With HSE06 on r²SCAN+rVV10 geometries, we obtain for HfO2:(Al,F) in the polar Pca2₁ phase, 12.5% cation-site Al and 6.25% anion-site F (cell and ions relaxed to zero stress, single Hf28Al4O60F4 SQS cell) (remark: not checked against measurements; a more distorted form of the stress-free polar phase is lower) a theoretical band gap (counting any defect levels) of 6.1 eV.
With PBE0-D3(BJ), we obtain for gaseous Y(acac)3 (acac: acetylacetonato) a distance from the central Y to the ligand O atom of 2.243 angstrom, an IAO partial charge of the central Y atom of 1.46 e and an atoms-in-molecules (AIM) charge of the central Y atom of 2.35 e.
Calculations on the reaction CH3C(CH3)CH3* → CH3C(CH2)CH3* + H* on N/Ti-terminated TiN(100) with rev-vdW-DF2 (remark: a much lower path may exist) yield a C-H bond length in the transition state (breaking bond) of 1.58 angstrom, an imaginary frequency of the transition state (magnitude, rigid slab) of 733 1/cm, a total net Bader charge of the adsorbed species in the TS geometry of -0.39 e and a ΔE_ZPE‡ for the forward reaction of -0.20 eV.
With ωB97M-V/SMD//B3LYP-D4 with no outer waters, we obtain for the [MoO(OH)(H2O)4]²⁺ complex in water (spin doublet, distorted octahedral coordination) a Mo charge in Knizia's intrinsic atomic orbital scheme of 1.86 e, an IAO fragment charge of the hydroxido ligand of -0.35 e, a mean IAO fragment charge per aquo ligand of 0.23 e, an IAO charge on the oxo ligand of -0.43 e, an IAO charge on the most positive H of 0.464 e and a Nα − Nβ on Mo of 1.01.
With optB88-vdW//rev-vdW-DF2, we obtain for the reaction cod* → cyclo[CCH2CH2CHCHCH2CH2CH]* + H* on Rh(211) (cod: 1,5-cyclooctadiene) (remark: the same calculation in rev-vdW-DF2 missed its lab check) a barrier height from the adsorbed reactant to the transition state of 0.56 eV and a transition-state energy referenced to the vapour-phase reactant of -2.13 eV.
Calculations on one He atom in amorphous SiBCN containing 8 atomic percent hydrogen (modeled as Si28B24N54C8H10) (at the bottleneck of one simulation cell, within a ring of 4 Si, 3 B and 7 N, centered 2.01 Å from the nearest atom of the unperturbed glass, shortest contact He···N 2.16 Å) with transition-state theory on r²SCAN+rVV10 (remark: not checked against measurements; the glass is a bond-switching model; uncertain by an order of magnitude or more; a real film may be far more permeable) yield a log10 permeability coefficient (mol m⁻¹ s⁻¹ Pa⁻¹) for that cell at 25 °C, dilute gas of -28.8, a log10 permeability coefficient (mol m⁻¹ s⁻¹ Pa⁻¹) for that cell at 200 °C, dilute gas of -23.1 and a log10 permeability coefficient (mol m⁻¹ s⁻¹ Pa⁻¹) for that cell at 400 °C, dilute gas of -20.2.
With r²SCAN+rVV10, we obtain for a freestanding (010)-oriented monoclinic Hf0.5Zr0.5O2 (P21/c) thin film with a thickness of 6 cation layers (clean slab, Hf planes alternating with Zr planes, in-plane lattice optimized, areas referred to the as-cut slab) (remark: not checked against measurements) a cation layer 1–2 spacing (numbering from the higher-E_vac side) of 2.422 angstrom, a cation layer 2–3 spacing (numbering from the higher-E_vac side) of 2.676 angstrom, a cation layer 3–4 spacing (numbering from the higher-E_vac side) of 2.607 angstrom, a cation layer 4–5 spacing (numbering from the higher-E_vac side) of 2.672 angstrom and a cation layer 5–6 spacing (numbering from the higher-E_vac side) of 2.424 angstrom.
Calculations on the reaction O-H* + Ru(EtCp)2 → O-Ru(EtCp)* + EtCpH (Ru(EtCp)2 = bis(ethylcyclopentadienyl)ruthenium) at a full inhibitor layer of hexamethyldisilazane (bound by SiMe3(NHSiMe3) + H* → SiC3H9* + SiC3H11N; 2.8 per nm²), less one molecule per cell, on amorphous SiO2 surface with an OH density of 4.1 nm⁻² (10 Pa gas pressure, 1.45 nm² cell) with transition-state theory on HSE06-D3(BJ)//r²SCAN+rVV10 (remark: not checked against measurements; one patch of a glass that a learned potential made; the slab has a lower form; with estimated vibrations) yield a kB T² d ln k/dT for the reaction from the adsorbed state at 250 °C of 2.57 eV, a log10 k_fwd (k_fwd in s⁻¹, adsorbed reactant) at 250 °C of -13.7, a lg(k_rev/s⁻¹), T = 250 °C of 6.0, an Arrhenius activation energy for desorption of the gaseous product at 250 °C of 0.92 eV, a log10 of the desorption rate constant of the gaseous product in s⁻¹ at 250 °C of 8.9 and a log10 of the reactive uptake coefficient at 250 °C of -25.1.
With PBEsol, we obtain for interstitial B at the Σ3 (112)[1-10] symmetric tilt grain boundary in fluorite CoSi2 (one segregated atom for every 1.04 nm² of boundary) (remark: not checked against measurements) a segregation energy at the most stable site, relative to an interstitial site in bulk CoSi2 (negative = favourable) of -1.51 eV.
With RPBE on rescaled rev-vdW-DF2 geometries, we obtain for the RuAl(110) slab with one Pt atom substituted at the Ru site 2.1 Å below its Al/Ru-terminated surface (remark: the same calculation in rev-vdW-DF2 missed its lab check on pure metals) a substitution energy E_sub (Pt on the Ru site, elemental solid reference states) of -1.22 eV and a segregation energy relative to the equivalent site 4.2 Å below the surface (negative if this site is favored) of 0.07 eV.
With PBE0-D3(BJ)//ωB97X-D3(BJ), we obtain for the gas-phase ion-pair formation e⁻ + MoOCl(OiPr) → MoOCl⁻ + OiPr⁺ (rearranged) + e⁻ (remark: not checked against measurements; a ground state's spin is unsure) a 0 K thermochemical limit for the reaction of 8.45 eV.
With ωB97M-V/SMD//B3LYP-D4, we obtain for the third intermediate in the aqueous cleavage of the Si-N bond of Si(NH2)2F-NHSiH3 (a cluster model of silicon nitride) by H3PO4 (3 further explicit waters, etchant at 1 mol/L, associative path; at this point: adduct) a Wiberg bond order between the central Si and the leaving N of 0.69, an intrinsic atomic orbital (IAO) charge on the Si center of 1.81 e and a leaving-nitrogen IAO charge of -1.20 e.